r2SCAN+rVV10 with HSE06 band edges run on F-43m InP(110) on P42/nmc HfO2(001), fit 2 finished: valence-band offset (film minus the substrate) = 3.00 eV, conduction-band offset (film minus the substrate) = -1.92 eV
r2SCAN+rVV10 with HSE06 band edges run on P4/mmm CoPt(001) on P42/nmc ZrO2(001), fit 2 (remark: this method failed a lab check: a barrier's change between two metals on one substrate) finished: Schottky barrier Φn = 1.32 eV, Schottky barrier Φp = 4.38 eV